First-principles data

Task: estimate the r²SCAN result for the magnesium zinc molybdenum nitride MgZnMo2N4 (P-3m1).
Answer: ΔEf -0.74 eV atom⁻¹